We ran harmonic transition-state theory on optB88-vdW//rev-vdW-DF2 on CH<sub>3</sub>C(CH<sub>2</sub>)N(a) → CH<sub>3</sub>C(CH)N(a) + H(a) on CoSi(100)-Co/Si (remark: the same calculation in rev-vdW-DF2 missed its lab check on barriers) and found that its decadic logarithm of the forward rate coefficient in s⁻¹ at 200 °C is 6.8, its decadic logarithm of the forward rate coefficient in s⁻¹ at 300 °C is 7.9, its decadic logarithm of the forward rate coefficient in s⁻¹ at 400 °C is 8.6 and its log₁₀(k_−1/s⁻¹), reverse step, per site with θ = 1 for each reacting adsorbate, T = 300 °C is 9.1.